Calculated properties

We ran PET-OMAD-S (machine-learned potential) on tetragonal In<sub>3</sub>PtAu<sub>2</sub> (P4/mmm) (remark: without LO-TO splitting) and found that its maximum zone-center phonon frequency (no LO-TO splitting) is 179 1/cm.